Calculated properties

According to r2SCAN, cubic Sc$_2$NiGa (Fm$\bar{3}$m, No. 225) has an absorption of a small sphere in water (400 to 700 nm) of 14 μm²/μm³ and an absorption of a small sphere in water (700 to 1350 nm) of 11 μm²/μm³.
At the r2SCAN level, Ca4AuInPb2 (R-3m) shows an absorption of a small sphere in water (400 to 700 nm) of 29 μm²/μm³ and an absorption of a small sphere in water (700 to 1350 nm) of 3.3 μm²/μm³.
According to r2SCAN, R-phase nitinol (P$\bar{3}$, No. 147) has an absorption of a small sphere in water (400 to 700 nm) of 12 μm²/μm³ and an absorption of a small sphere in water (700 to 1350 nm) of 5.9 μm²/μm³.
According to r2SCAN, tetragonal Hf$_3$Sn (I4/mmm, No. 139) has an absorption of a small sphere in water (400 to 700 nm) of 14 μm²/μm³ and an absorption of a small sphere in water (700 to 1350 nm) of 5.4 μm²/μm³.
At the r2SCAN level, ZrAgAu (P-6m2) shows an absorption of a small sphere in water (400 to 700 nm) of 15 μm²/μm³ and an absorption of a small sphere in water (700 to 1350 nm) of 5.2 μm²/μm³.
At the r2SCAN level, monoclinic Sc$_2$Pt$_2$Sn (C2/c, No. 15) shows an absorption of a small sphere in water (400 to 700 nm) of 16 μm²/μm³ and an absorption of a small sphere in water (700 to 1350 nm) of 5.4 μm²/μm³.
According to r²SCAN+rVV10, hexagonal La$_5$Sb$_3$Br (P6$_3$/mcm, No. 193) has an absorption of a small sphere in water (400 to 700 nm) of 13 μm²/μm³ and an absorption of a small sphere in water (700 to 1350 nm) of 12 μm²/μm³.
According to r2SCAN, monoclinic Ta$_2$NbMo$_2$ (C2/m, No. 12) has an absorption of a small sphere in water (400 to 700 nm) of 11 μm²/μm³ and an absorption of a small sphere in water (700 to 1350 nm) of 4.0 μm²/μm³.
At the r2SCAN level, rhombohedral Ti$_5$CO$_2$N$_2$ (R$\bar{3}$m, No. 166) shows an absorption of a small sphere in water (400 to 700 nm) of 47 μm²/μm³ and an absorption of a small sphere in water (700 to 1350 nm) of 2.8 μm²/μm³.
At the r²SCAN+rVV10 level, hexagonal EuIn$_2$As$_2$ (P6$_3$/mmc, No. 194) shows an absorption of a small sphere in water (400 to 700 nm) of 4.5 μm²/μm³ and an absorption of a small sphere in water (700 to 1350 nm) of 2.8 μm²/μm³.
According to r2SCAN, hexagonal Hf$_6$RhSb$_2$ (P$\bar{6}$2m, No. 189) has an absorption of a small sphere in water (400 to 700 nm) of 14 μm²/μm³ and an absorption of a small sphere in water (700 to 1350 nm) of 4.2 μm²/μm³.
At the r2SCAN level, cubic SrLaAgIn (F$\bar{4}$3m, No. 216) shows an absorption of a small sphere in water (400 to 700 nm) of 30 μm²/μm³ and an absorption of a small sphere in water (700 to 1350 nm) of 6.7 μm²/μm³.
At the r2SCAN level, tetragonal Y$_2$Pt$_4$CuP$_3$ (P$\bar{4}$m2, No. 115) shows an absorption of a small sphere in water (400 to 700 nm) of 16 μm²/μm³ and an absorption of a small sphere in water (700 to 1350 nm) of 8.2 μm²/μm³.
At the r2SCAN level, C15 LuRh2 (Fd-3m) shows an absorption of a small sphere in water (400 to 700 nm) of 13 μm²/μm³ and an absorption of a small sphere in water (700 to 1350 nm) of 3.0 μm²/μm³.
At the r2SCAN level, tetragonal CrNiPt$_2$ (P4/mmm, No. 123) shows an absorption of a small sphere in water (400 to 700 nm) of 10 μm²/μm³ and an absorption of a small sphere in water (700 to 1350 nm) of 4.3 μm²/μm³.
According to r2SCAN, orthorhombic CaZn$_5$Ga$_7$ (Imm2, No. 44) has an absorption of a small sphere in water (400 to 700 nm) of 5.2 μm²/μm³ and an absorption of a small sphere in water (700 to 1350 nm) of 1.4 μm²/μm³.